compound & system & functional & d(N–Re) at the defect [angstrom] \\
\hline
2H-molybdenum(IV) sulfide & N$_\text{S}$-Re$_\text{Mo}$, 2H phase, experimental lattice parameters, 0 charge state, Cs symmetry & HSE06 & 2.010 \\